DFT results

According to RPBE//rev-vdW-DF2, CO adsorbed on Ru(101̄5) with an O precoverage of 14.8 nm⁻² (1.35 nm² cell) (remark: the same calculation in rev-vdW-DF2 missed its lab check on clean surfaces; the search may have missed a lower arrangement of the layer) has a binding energy to the surface (negative if bound) of -0.58 eV and an adsorption energy relative to that on the clean surface (positive = destabilized) of 0.84 eV.
According to optB88-vdW//rev-vdW-DF2, H₂O_ad on the NiAl(110) facet terminated by both Al and Ni and already bearing O adatoms at an areal density of 10.7 nm⁻² (0.94 nm² cell) (remark: the same calculation in rev-vdW-DF2 missed its lab check on clean surfaces; the surface itself rearranges) has a binding energy to the surface (negative if bound) of -1.23 eV and an adsorption energy relative to that on the clean surface (positive = destabilized) of -0.67 eV.
According to HSE06-D3//r2SCAN+rVV10, HNEt2 adsorbed on α-quartz SiO2(0001) with 9.7 geminal silanols per nm² (coverage 0.70 per nm², intact) (remark: the same calculation in r2SCAN+rVV10 missed its lab check; at best metastable, as a reacted form is lower in r2SCAN+rVV10) has a ΔE_ads (negative means binding) of -0.78 eV.
According to HSE06-D3//r2SCAN+rVV10, WF₆ adsorbed on hydroxylated hexagonal La₂O₃(0001) with 10.0 OH per nm² (coverage 0.83 per nm², intact) (remark: not checked against measurements; partly dissociated, with a bond stretched by over 18%; one of several forms of this termination; the surface is metastable, as it has a lower form; a bond of the surface opens) has a ΔE_ads (negative means binding) of -3.71 eV.
At the HSE06-D3//r2SCAN+rVV10 level, Sn(NMe2)4 adsorbed on Si(111), with one H on each top Si atom (coverage 0.87 per nm², intact) (remark: not checked against measurements) shows a ΔE_ads (negative means binding) of -0.62 eV.
At the r2SCAN+rVV10//rev-vdW-DF2 level, MoO2Br2 adsorbed on Mo(110) precovered with 3.6 C2H5 per nm² (1.12 nm² cell) (remark: the same calculation in rev-vdW-DF2 missed its lab check on clean surfaces; the layer rearranges into a higher form than its reference, and a lower one may exist) shows a binding energy to the surface (negative if bound) of -5.04 eV.
According to RPBE-D3//r2SCAN+rVV10, SiH₄ on amorphous Si₂N₂O with 1.7 NH₂/nm², 3.4 OH/nm² and 3.4 NH/nm² (coverage 0.85 per nm², intact) (remark: not checked against measurements; one small patch, and a learned potential made the glass; the surface is metastable, as it has a lower form) has a ΔE_ads (negative means binding) of -0.27 eV.
At the rev-vdW-DF2 level, atomic F adsorbed on Si-terminated MnP-type RhSi(011) (axes b < a < c) (remark: this method missed its lab check) shows a binding energy to the surface (negative if bound) of -5.49 eV and a reaction energy of formation from gaseous HF and gaseous H₂ of -1.60 eV.